DFT results

AlNiZnO<sub>4</sub> in C2/c, monoclinic / r2SCAN+U / mean atoms-in-molecules (AIM) charge on Zn: 1.35 e / mean atoms-in-molecules (AIM) charge on Ni: 1.45 e / mean atoms-in-molecules (AIM) charge on Al: 2.58 e / mean atoms-in-molecules (AIM) charge on O: -1.35 e
WPaCsO<sub>6</sub> in Imma, orthorhombic / r2SCAN / shortest W–O bond length: 1.91 Å / shortest Pa–O bond length: 2.15 Å / shortest Cs–O bond length: 3.37 Å
ThCr2Si2-type Co<sub>2</sub>LaSi<sub>2</sub> in I4/mmm, tetragonal / r2SCAN / shortest Co–Si bond length: 2.28 Å / shortest La–Si bond length: 3.18 Å
Zn<sub>4</sub>Au<sub>2</sub>Ni<sub>3</sub> in C2/m, monoclinic / r2SCAN / elastic stiffness C44: 72.8 GPa / elastic stiffness C55: 41.0 GPa / elastic stiffness C66: 71.0 GPa / elastic stiffness C15: 25.8 GPa / elastic stiffness C25: -3.3 GPa / elastic stiffness C35: -19.3 GPa
low-temperature GaLiSi<sub>2</sub>O<sub>6</sub> clinopyroxene / r2SCAN / 2p-projected electron count per O site in the occupied bands: 5.1 / centroid of the occupied O 2p PDOS (E<sub>VBM</sub> = 0): -2.52 eV
Mo3Al2Ge4 in C2 / r2SCAN / imaginary part of the dielectric constant due to interband transitions at 0.5 eV: 26 / imaginary part of the dielectric constant due to interband transitions at 0.75 eV: 12 / imaginary part of the dielectric constant due to interband transitions at 1 eV: 7.6 / imaginary part of the dielectric constant due to interband transitions at 1.25 eV: 11 / imaginary part of the dielectric constant due to interband transitions at 1.5 eV: 19 / imaginary part of the dielectric constant due to interband transitions at 2 eV: 19
FeTaB<sub>3</sub> in Cmcm, orthorhombic / r2SCAN / N(E<sub>F</sub>): 0.29 per eV per atom
Mn3OF5 in P-1 / r2SCAN+U / net magnetic moment μ: 0.4 μB/atom